First-principles data

crystal; symmetry; system; functional; remark; result
Zr2TiN; P63/mmc; (10-10) surface, 11.0 Å film; HISS; doubtful: it includes the strain energy of another functional's geometry; E_surf 2.30 J/m2
triclinic H4CdCN2OCl2; P-1, No. 2; -; HSE06+D3(BJ); -; "calculated widest DOS gap near the Fermi level E_F 5.266 eV; calculated HOMO-LUMO gap 5.266 eV"
monoclinic NbCrMo4; P2/m, No. 10; -; DFT (LDA); -; average DOS within approximately ±0.4 eV of the Fermi level 0.626 states/eV per atom
trigonal barium disilicide; -; Ba-site Sc, 16.7% Sc substitution; DFT-HSE06; -; average DOS within approximately ±0.4 eV of the Fermi level 0.208 states/eV per atom
orthorhombic CsKNiCl5; Imm2, No. 44; -; r2SCAN50; doubtful: the cell and its end members may not have kept one structure; mixing enthalpy with respect to I4mm K2NiCl5 and I4mm Cs2NiCl5 9.302 meV atom⁻¹
PbTi3O7; P21/m; Au substituting for Pb, 1 in 4; vdW-DF2; -; "M_tot per cell 0.998 μB; largest local spin magnetic moment μ_spin 0.477 μB"
rhombohedral Mg2CdZnTe4; R3m, No. 160; (11-20) slab, slab thickness = 4.5 Å; DFT-HSE06; -; "average nearest-neighbor distance ⟨d_NN⟩ 2.677 Å; separation of the film's two opposite outermost atomic planes 2.876 Å; shortest interatomic distance 2.581 Å"
trigonal RbLi2AcBi2; P-3m1, No. 164; -; MACE-MPA-0 (machine-learned potential); -; enthalpy of formation -0.67 eV/atom
rhombohedral Sn2Ge3SeTe4; R3m, No. 160; (11-20) slab, slab thickness = 8.5 Å; DFT-r2SCAN; -; E_surf 0.24 J/m2
monoclinic Sc3TaNb2C6; C2/m, No. 12; -; DFT-HSE06; -; average DOS within approximately ±0.4 eV of the Fermi level 0.110 states/eV per atom
InGaAsSb; P3m1; (11-20) surface, 8.6 Å film; DFT-HSE06; -; EA 3.61 eV
trigonal Sn4Ge11Si; P3m1, No. 156; neutral Sn vacancy defect (site 4 of 4), relative to the pure elements, supercell of 48 atoms; rSCAN; doubtful: it includes the strain energy of another functional's geometry; E_form -0.26 eV
Sr4Mg3Al; P4/mmm; (110) surface, 14.3 Å film; DFT-PBEsol; -; average DOS within approximately ±0.2 eV of the Fermi level 0.901 states/eV per atom
tetragonal MoRu2Al; P4/mmm, No. 123; (110) slab, slab thickness = 6.3 Å; r2SCAN+SOC; -; work function 4.80 eV
MnNi3; P63/mmc; (0001) surface, 4.0 Å film; DFT-r2SCAN; -; E_surf 2.09 J/m2
monoclinic TlCdFBr2; P21/m, No. 11; free-standing 2D crystal, 1L; DFT-HSE06; -; calculated VBM–CBM gap 4.40 eV